DFT results

Crystal & Case & Method & Remark & Mixing energy relative to isostructural In$_4$Ga$_2$TeSe$_5$ and Al$_4$Ga$_2$TeSe$_5$ sheets [meV/atom] \\
\hline
Al$_3$Ga$_2$InSe$_5$Te & ultrathin sheet & PBE+D4 & doubtful: it includes the strain energy of another functional's geometry & -3.886 \\